First-principles data

[r2SCAN on HSE06 geometries] h-BN, O–Al defect pair (O_{N}–Al_{B}), at the measured lattice, charge 0, spin 1/2, about Cs symmetry, nucleus: B with 3 N at 1.47 to 1.51 Å, with the most spin: quadrupole coupling eQVzz/h of ¹¹B = 1.70 MHz, net spin on the atom (in its Voronoi cell) = 0.290 electrons